Calculated properties

compound & symmetry & system & method & work function [eV] \\
\hline
(100)-oriented Co$_{4}$Pt$_{2}$Ni surface & C2/m & 8.5 Å thick film & optB88-vdW & 4.91 \\
CuSe & P4/nmm & two-dimensional structure, 2-layer & rev-vdW-DF2 & 5.74 \\